Computed values

Formula, Space group, System, Theory, Remark, ω_max(Γ) [cm⁻¹]
GeTi₂O₆, "C222, No. 21", -, rigid-ion Morse (force field), without LO-TO splitting, 1006
ZrTe₂, -, 2D slab, DFT (PBE), without LO-TO splitting, 208
Pb₂ScNbO₆, "P4/mmm, No. 123", -, SevenNet-0+D3(BJ) (machine-learned potential), without LO-TO splitting, 735
PbSi₇C₈, "Pm, No. 6", -, PET-OMAD-S+D3(BJ) (machine-learned potential), without LO-TO splitting, 939